Computed values

ωB97M(2)//PBE0-D3(BJ) predicts that the gas-phase reaction Ir(EtCp)(chd) + NH3 → Ir(NH2)(chd) + EtCpH (chd: 1,3-cyclohexadiene) (remark: not checked against measurements) has a reaction enthalpy at 298 K of 219.5 kJ/mol.